DFT results

Si vacancy near the interface of nitrided SiO2 on Si(110), Δz = 8.4 Å into Si from interface 1, site with coordination 4 (all Si)
functional: TASK
remark: one site in one model; shallow levels aren't counted
stable charge state at the Si VBM: 0.00 e
q(EF = EC), Si: -2 e

H interstitial close to the Si(001)/HfSiO4 interface, 0.1 Å into the Si from interface 2, the lower (001) face of Si against HfSiO4, bonded to 1 O at charge +1, bonded to 1 Si at charge -1
functional: r2SCAN
remark: one site in one model; shallow levels aren't counted; its rebonding leaves an atom further out short of a bond
stable charge state at the Si VBM: 1 e
q(EF = EC), Si: -1 e